## C16H20FeN14S2 (P-1, No. 2)
r2SCAN+rVV10 results
electrons per atom (filled shells, H 1s): 0.6
band centre from the valence band top (filled shells, H 1s): -7.31 eV
electrons per atom (filled shells, S 3p): 4.4
band centre from the valence band top (filled shells, S 3p): -2.71 eV